Q: What does r²SCAN give for Li5Mg3N4 [P-43m]?
A: The largest atomic moment is 0.22 μB, the magnetisation is 0.10 T, the size of the spin polarisation at Fermi level is 98 % and the lead of parallel spins over the best other order is 9 meV per magnetic atom.

Q: What does r²SCAN give for K5Ni2O6 [Immm]?
A: The largest atomic moment is 0.81 μB, the magnetisation is 0.15 T and the lead of parallel spins over the best other order is 2 meV per magnetic atom.

Q: What does r²SCAN give for MgMnIrO6 [P312]?
A: The largest atomic moment is 2.44 μB and the magnetisation is 0.00 T.

Q: What does r²SCAN give for RbAgF5 [P21]?
A: The largest atomic moment is 0.33 μB, the magnetisation is 0.00 T and the lead of parallel spins over the best other order is -24 meV per magnetic atom.